{"formula": "CaSnTe2", "sg": "P4/mmm", "xc": "SG4", "remark": "doubtful: the cell and its end members may not have kept one structure", "energy of mixing from SnTe and CaTe in the Fm-3m structure [meV/atom]": 23.39}